First-principles data

ZrTa3 (Cmmm); r2SCAN; elastic constant (C11) 211 GPa; elastic constant (C12) 133 GPa; elastic constant (C13) 144 GPa; elastic constant (C22) 231 GPa; elastic constant (C23) 110 GPa; elastic constant (C33) 231 GPa
Bi4Zn2SrBa (I4mm, tetragonal); r²SCAN+rVV10; interband ε2 (3 eV) 16; interband ε2 (5 eV) 8.6
RuBiBa2O6 (Fm-3m, cubic); r2SCAN; electrons per atom (filled shells, Ba 5p) 5.9; band centre from the valence band top (filled shells, Ba 5p) -12.18 eV; electrons per atom (filled shells, Bi 6s) 1.7; band centre from the valence band top (filled shells, Bi 6s) -8.41 eV; electrons per atom (filled shells, Bi 6p) 1.2; band centre from the valence band top (filled shells, Bi 6p) -5.13 eV
HgAg2GeTe2S2 (Fmm2, orthorhombic); r²SCAN+rVV10; mean Bader charge (Ag) 0.30 e; mean Bader charge (Hg) 0.35 e; mean Bader charge (Ge) 0.94 e; mean Bader charge (Te) -0.21 e; mean Bader charge (S) -0.74 e
Cu3BaSe3 (Pm-3n, cubic); r2SCAN; nearest neighbours (Cu–Se) 2.40 Å; nearest neighbours (Ba–Cu) 3.79 Å
CuCeOTe (P21/m, monoclinic); r2SCAN; electrons per atom (filled shells, O 2p) 4.7; band centre from the valence band top (filled shells, O 2p) -4.80 eV; electrons per atom (filled shells, Te 5s) 1.7; band centre from the valence band top (filled shells, Te 5s) -12.36 eV; electrons per atom (filled shells, Te 5p) 4.7; band centre from the valence band top (filled shells, Te 5p) -3.89 eV
Fe2Mn6Ca3Sr5O24 (Pm, monoclinic); r²SCAN+U; energy of formation -2.43 eV/atom
MoCr2SiO6 (P1, triclinic); r²SCAN+U; nearest neighbours (Si–O) 1.73 Å; nearest neighbours (Cr–O) 1.93 Å; nearest neighbours (Mo–O) 2.08 Å